r²SCAN gives AgHg2PO4 (space group Pbam, No. 55) an effective electron mass in the c direction of 0.23 m_e, a conduction-band effective mass along b of 0.48 m_e and an electron mass parallel to the a-axis of 0.58 m_e.

r²SCAN gives NiPd2Pt (space group P4/mmm) a real part of the relative permittivity at 633 nm of -19 and an ε″(633 nm) of 22.